Computed values

Mg at the Σ5 (001) twist grain boundary in fcc Rh (substituting for Rh 1.1 Å from the boundary plane, one solute atom per 0.72 nm²) was studied in DFT-r2SCAN (remark: this method missed its lab check), where its segregation energy from a substitutional site in bulk Rh (negative if bound) equals -0.14 eV.

interfacial Ge in the Rh(111)/Ti-TiN(111) coincidence interface (Ti-terminated TiN) (one solute atom per 1.00 nm², with TiN strained -0.4% and -0.4% to fit a 16:13 surface-cell match at 13.9° rotation) was studied in DFT-r2SCAN (remark: not checked against measurements; an idealized interface, with no sites tried inside the TiN), where its segregation energy from a substitutional site in bulk Rh (negative if bound) (most stable site) equals -0.09 eV.

Ni segregant at the Ta-terminated Rh(111)/WC-type TaN(0001) coincidence interface (one solute atom per 1.00 nm², with TaN strained 1.5% and 1.5% to fit a 16:13 surface-cell match at 13.9° rotation) was studied in RPBE (remark: not checked against measurements; an idealized interface, with no sites tried inside the TaN), where its segregation energy from a substitutional site in bulk Rh (negative if bound) (most stable site) equals -0.19 eV.